DFT results

At the HSE06 ΔSCF level, a Ge atom (bonded to 1 O at 1.80 Å and 2 Ge at 2.59 to 2.62 Å; 0.0 Å from the defect's centre; 0.3 Å into the Ge from the interface) at a Ge dangling bond (backed by two Ge and one O) (charge -1; 0.3 Å into the Ge from the interface) in a stack of GeO₂-covered Ge(001) (remark: atoms' shifts narrowly missed their lab check; one small model of the interface) shows a Ge 2p core-level shift relative to the mean binding energy inside defect-free Ge of -0.68 eV. At the HSE06 ΔSCF level, a Ge atom (bonded to 2 Si at 2.42 to 2.48 Å and 1 Ge at 2.51 Å; 0.0 Å from the defect's centre; 0.9 Å into the Si0.25Ge0.75 from the interface) at a Ge dangling bond (backed by two Si and one Ge) (charge -1; 0.9 Å into the Si0.25Ge0.75 from the interface) in a stack of SiO₂ on strain-relaxed Si₀.₂₅Ge₀.₇₅(001) (remark: atoms' shifts narrowly missed their lab check; one small model of the interface; the alloy is an ordered stand-in) shows a ΔBE (Ge 2p, same atom, with defect minus without) of -1.28 eV.